Simulation summary

Calculations on Zr4C2SbS (space group P-6m2) with r2SCAN+SOC yield a density of states within about 0.2 eV of the Fermi level of 0.366 states/eV per atom.